Crystal, Space group, Case, Functional, Remark, Result
monoclinic Ga2O3, -, "platinum at the gallium position (PtGa), charge -1, on the Ga site with 6 O at 1.94 to 2.07 Å", DFT (r2SCAN), such values missed their lab check, initial-state O 1s binding-energy shift from the perfect crystal (one atom 4.8 Å from the defect's centre) -0.57 eV; initial-state O 1s binding-energy shift from the perfect crystal (one atom 5.0 Å from the defect's centre) -0.56 eV
HfZrO4, Pc, "La on Zr's site next to Si on Hf's site, polar orthorhombic phase, Hf and Zr in alternate (001) planes, charge -1", DFT (r2SCAN), such values missed their lab check, "initial-state O 1s binding-energy shift from the perfect crystal (one atom 3.2 Å from the defect's centre) -0.44 eV; initial-state O 1s binding-energy shift from the perfect crystal (one atom 3.3 Å from the defect's centre, the lower in value of 2 sorts there) -0.57 eV; initial-state O 1s binding-energy shift from the perfect crystal (mean over 2 atoms 3.3 Å from the defect's centre, the higher in value of 2 sorts there) 0.20 eV; initial-state O 1s binding-energy shift from the perfect crystal (one atom 3.4 Å from the defect's centre) -0.35 eV; initial-state O 1s binding-energy shift from the perfect crystal (one atom 3.9 Å from the defect's centre) -0.41 eV; initial-state O 1s binding-energy shift from the perfect crystal (one atom 4.0 Å from the defect's centre) -0.59 eV"
monoclinic ZrO2, -, "pair made of scandium at the zirconium position and tantalum at the zirconium position (ScZr–TaZr), charge 0", DFT (r2SCAN), such values missed their lab check, "initial-state O 1s binding-energy shift from the perfect crystal (one atom 3.1 Å from the defect's centre, the 3rd highest in value of 3 sorts there) -0.24 eV; initial-state O 1s binding-energy shift from the perfect crystal (one atom 3.1 Å from the defect's centre, the 2nd highest in value of 3 sorts there) 0.19 eV; initial-state O 1s binding-energy shift from the perfect crystal (one atom 3.1 Å from the defect's centre, the highest in value of 3 sorts there) 0.31 eV; initial-state O 1s binding-energy shift from the perfect crystal (one atom 3.2 Å from the defect's centre) -0.18 eV; initial-state O 1s binding-energy shift from the perfect crystal (one atom 3.7 Å from the defect's centre) 0.24 eV; initial-state O 1s binding-energy shift from the perfect crystal (one atom 3.9 Å from the defect's centre) -0.16 eV"
sapphire (Al2O3), -, "pair made of calcium at the aluminum position and yttrium at the aluminum position (CaAl–YAl), charge -1", DFT (r2SCAN), such values missed their lab check, initial-state O 1s binding-energy shift from the perfect crystal (one atom 3.3 Å from the defect's centre) -0.58 eV; initial-state O 1s binding-energy shift from the perfect crystal (one atom 3.5 Å from the defect's centre) -0.62 eV; initial-state O 1s binding-energy shift from the perfect crystal (one atom 3.7 Å from the defect's centre) -1.16 eV; initial-state O 1s binding-energy shift from the perfect crystal (one atom 4.0 Å from the defect's centre) -0.59 eV
alpha-quartz GeO2, "P3121, trigonal", "pair made of fluorine at the oxygen position and a vacancy on the oxygen sublattice (FO–VO), charge +1", DFT (r2SCAN), such values missed their lab check, "initial-state O 1s binding-energy shift from the perfect crystal (one atom 4.4 Å from the defect's centre) 0.51 eV; initial-state Ge 2p binding-energy shift from the perfect crystal (one atom 4.4 Å from the defect's centre) 1.13 eV; initial-state O 1s binding-energy shift from the perfect crystal (one atom 4.5 Å from the defect's centre, the lower in value of 2 sorts there) 0.41 eV; initial-state O 1s binding-energy shift from the perfect crystal (one atom 4.5 Å from the defect's centre, the higher in value of 2 sorts there) 0.52 eV; initial-state Ge 2p binding-energy shift from the perfect crystal (one atom 4.5 Å from the defect's centre) 1.06 eV; initial-state O 1s binding-energy shift from the perfect crystal (one atom 5.2 Å from the defect's centre) 0.82 eV"
rhombohedral LaAlO3, R-3c, "Hf on Al's site next to Si on Al's site, charge +2", DFT (r2SCAN), such values missed their lab check, initial-state O 1s binding-energy shift from the perfect crystal (one atom 3.9 Å from the defect's centre) 0.66 eV